příbramite (CuSbSe2) (#62) by r2SCAN -> mean atomic volume 24.1 Å3/atom
Lu6WO12 (R-3) by r2SCAN+rVV10 -> mean atomic volume 12.6 Å3/atom